Computed values

compound & space group & case & theory & remark & result \\
\hline
ScPdIn2 & C2/m & Pb substituting for In (12-fold site), 1 in 16 & SOGGA & - & density of electronic states g(E) within roughly 0.4 eV on either side of the Fermi level 0.576 states/eV per atom \\
Zr3NiSi3 & C2/m & Ge substituting for Si (next to 1 Ni, 1 Si and 7 Zr), 8.33% Ge & rMS-RPBEl & - & density of electronic states g(E) within roughly 0.4 eV on either side of the Fermi level 0.482 states/eV per atom \\
tetragonal PtRh$_{2}$ & I4/mmm, no. 139 & point defect Pt$_{\mathrm{Rh}}^{×}$, 27-atom cell & DFT (r2SCAN) & - & density of electronic states g(E) within roughly 0.4 eV on either side of the Fermi level 1.484 states/eV per atom \\
tetragonal CuPd$_{2}$Mg & I4/mmm, no. 139 & point defect Pt$_{\mathrm{Pd}}$ (site 1 of 2), 1 in 16 & BEEF-vdW & - & density of electronic states g(E) within roughly 0.4 eV on either side of the Fermi level 0.237 states/eV per atom \\
La3FeGa3Ge2 & P31m & neutral H interstitial, 27-atom cell & HSE12s & - & density of electronic states g(E) within roughly 0.4 eV on either side of the Fermi level 0.288 states/eV per atom; spin polarisation near the Fermi level 20.30 %; net spin magnetisation per cell 7.003 μB; maximum site-projected spin moment 2.865 μB \\
monoclinic SnTi$_{2}$TaS$_{8}$ & C2/m, no. 12 & - & rev-vdW-DF2 & - & density of electronic states g(E) within roughly 0.4 eV on either side of the Fermi level 0.356 states/eV per atom \\
YGa3 & Pm-3m & neutral Ga vacancy, 32-atom cell & DFT (r2SCAN) & doubtful & density of electronic states g(E) within roughly 0.4 eV on either side of the Fermi level 0.369 states/eV per atom \\
trigonal MoNb$_{2}$CN$_{2}$ & P3m1, no. 156 & point defect V$_{\mathrm{Mo}}^{×}$, 24-atom cell & WC & - & density of electronic states g(E) within roughly 0.4 eV on either side of the Fermi level 0.392 states/eV per atom \\
tetragonal Al$_{2}$AgNi & P4/mmm, no. 123 & point defect Pt$_{\mathrm{Ni}}$, 1 in 8 & rev-vdW-DF2 & - & density of electronic states g(E) within roughly 0.4 eV on either side of the Fermi level 0.274 states/eV per atom \\
D019 SnTi$_{3}$ & - & - & DFT-PBEsol & - & density of electronic states g(E) within roughly 0.4 eV on either side of the Fermi level 1.201 states/eV per atom \\
tetragonal Al$_{3}$ZnBa & I4mm, no. 107 & point defect Ge$_{\mathrm{Al}}$ (5-fold site), 1 in 15 & DFT-PBEsol & - & density of electronic states g(E) within roughly 0.4 eV on either side of the Fermi level 0.338 states/eV per atom \\
orthorhombic Co$_{7}$Ir$_{5}$ & Pmm2, no. 25 & point defect V$_{\mathrm{Ir}}^{×}$ (site 1 of 5), 48-atom cell & DFT-PBEsol & - & density of electronic states g(E) within roughly 0.4 eV on either side of the Fermi level 1.199 states/eV per atom; spin polarisation near the Fermi level -12.55 %; net spin magnetisation per cell 47.92 μB; maximum site-projected spin moment 1.860 μB \\
L12 Ir$_{3}$Ti & - & - & optB88-vdW & - & density of electronic states g(E) within roughly 0.4 eV on either side of the Fermi level 0.736 states/eV per atom \\
D022 Pd$_{3}$Nb & - & - & optB88-vdW & - & density of electronic states g(E) within roughly 0.4 eV on either side of the Fermi level 0.528 states/eV per atom \\
trigonal Ti$_{5}$Ge$_{3}$ & P-31m, no. 162 & - & r2SCAN+D3(BJ) & - & density of electronic states g(E) within roughly 0.4 eV on either side of the Fermi level 0.676 states/eV per atom \\
tetragonal Sn$_{3}$Pd$_{12}$Ti & P4/mmm, no. 123 & - & TM & - & density of electronic states g(E) within roughly 0.4 eV on either side of the Fermi level 0.338 states/eV per atom \\
tetragonal Ni$_{9}$Ti$_{2}$Sb & P4/mmm, no. 123 & point defect Pb$_{\mathrm{Sb}}$, 1 in 4 & DFT (LDA) & - & density of electronic states g(E) within roughly 0.4 eV on either side of the Fermi level 0.472 states/eV per atom \\
rhombohedral Bi$_{2}$PtSe & R-3m, no. 166 & point defect V$_{\mathrm{Bi}}^{×}$, 28-atom cell & v2-sregTM & - & density of electronic states g(E) within roughly 0.4 eV on either side of the Fermi level 0.470 states/eV per atom \\
hexagonal SnTi$_{4}$SiN$_{2}$ & P-6m2, no. 187 & point defect B$_{\mathrm{N}}$, 1 in 8 & r2SCAN-L & - & density of electronic states g(E) within roughly 0.4 eV on either side of the Fermi level 0.556 states/eV per atom \\
Y8GaTe4S3 & R-3m & - & DFT-PBEsol & - & density of electronic states g(E) within roughly 0.4 eV on either side of the Fermi level 0.386 states/eV per atom \\
hexagonal VMoSe$_{4}$ & P-6m2, no. 187 & - & DFT (LDA) & - & density of electronic states g(E) within roughly 0.4 eV on either side of the Fermi level 0.304 states/eV per atom; spin polarisation near the Fermi level -19.54 %; maximum site-projected spin moment 1.111 μB \\
rhombohedral AlCo$_{4}$Mn$_{2}$Ge & R-3m, no. 166 & point defect Cd$_{\mathrm{Mn}}$, 1 in 8 & DFT (r2SCAN) & - & density of electronic states g(E) within roughly 0.4 eV on either side of the Fermi level 0.529 states/eV per atom; spin polarisation near the Fermi level 10.44 %; net spin magnetisation per cell 36.94 μB; maximum site-projected spin moment 3.238 μB \\
monoclinic TiNb$_{3}$Hf$_{3}$C$_{7}$ & Cm, no. 8 & point defect V$_{\mathrm{Hf}}^{×}$ (site 3 of 3), 42-atom cell & DFT (r2SCAN) & - & density of electronic states g(E) within roughly 0.4 eV on either side of the Fermi level 0.254 states/eV per atom \\
triclinic GaPd$_{8}$Te$_{2}$ & P-1, no. 2 & - & DFT (r2SCAN) & - & density of electronic states g(E) within roughly 0.4 eV on either side of the Fermi level 0.402 states/eV per atom \\